Simulation summary

Calculations on a C-on-O substitution complexed with a Sr-on-Zr substitution in monoclinic ZrO2 (charge +2, on the O site with 3 Zr at 2.05 to 2.16 Å) with r²SCAN yield a q_Bader(Zr) for one atom 4.0 Å from the defect center of 2.59 e, a q_Bader(O) for one atom 4.3 Å from the defect center of -1.34 e, a q_Bader(O) for one atom 4.4 Å from the defect center of -1.33 e, a q_Bader(O) for one atom 4.9 Å from the defect center of -1.28 e, a q_Bader(O) for one atom 5.3 Å from the defect center of -1.34 e and an O Bader charge averaged over 2 atoms located 5.8 Å from the center of the defect of -1.33 e.